At the HSE06@PBE level, a two-dimensional structure of As2Te3 (arsenic(III) telluride) (C2/m) (2-layer) shows an ionization potential of 5.00 eV. At the LAK level, the (11-20) surface of MgSnN2 (P3m1) (6.8 Å film) shows an ionization potential of 5.43 eV.